Q: What does DFT-HSE06 give for ordered Sc0.6Al0.4N (space group I4/mmm, No. 139) (remark: doubtful: it includes the strain energy of another functional's geometry)?
A: The E_form is -1.67 eV per atom.

Q: What does DFT-r2SCAN give for Bi2OSe2 (space group Cmc2_1, No. 36)?
A: The E_form is -0.68 eV per atom.

Task: estimate the vdW-DF-cx result for Sr3NbSn2O9 (space group P-3m1, No. 164) (remark: doubtful: it includes the strain energy of another functional's geometry).
Answer: E_form -2.55 eV per atom

Task: estimate the WC result for In3Sc2Os (space group P4/mmm, No. 123) (remark: doubtful: it includes the strain energy of another functional's geometry).
Answer: E_form -0.31 eV per atom

Q: What does r²SCAN+D3(BJ)-ATM give for AgZrZnSn (space group Pmmm)?
A: The E_form is -0.30 eV per atom.

Q: What does SevenNet-l3i5+D3(BJ) (machine-learned potential) give for ordered Sc0.875In0.125N (space group I4/mmm, No. 139)?
A: The E_form is -1.82 eV per atom.

Q: What does r²SCAN+SOC give for TiV2Si6 (space group C222)?
A: The E_form is -0.48 eV per atom.

Q: What does MACE-MPA-0 (machine-learned potential) give for TiMnRhSn (space group F-43m, No. 216)?
A: The E_form is -0.43 eV per atom.

Q: What does SOGGA11 give for MgCdHg2S4 (space group Pm, No. 6)?
A: The E_form is -0.55 eV per atom.

Task: estimate the PBEsol+D3(BJ) result for BaHfSb2O8 (space group P-3m1, No. 164).
Answer: E_form -2.06 eV per atom

Task: estimate the DFT-r2SCAN result for VRh2Pt (space group P4/mmm).
Answer: E_form -0.47 eV per atom

Q: What does DFT-PBEsol give for Lu3InC6N12 (space group R3)?
A: The E_form is -0.60 eV per atom.

Task: estimate the DFT-PBEsol result for LiInS2 (lithium indium disulfide) (space group Pmn2_1, No. 31).
Answer: E_form -0.88 eV per atom

Task: estimate the MACE-MPA-0 (machine-learned potential) result for K2TaBiO6 (space group Fm-3m, No. 225).
Answer: E_form -2.03 eV per atom

Q: What does DFT (LDA) give for Sn2ClF5 (space group I4mm, No. 107)?
A: The E_form is -2.34 eV per atom.

Task: estimate the WC result for SrPdCu4 (space group F-43m, No. 216).
Answer: E_form -0.09 eV per atom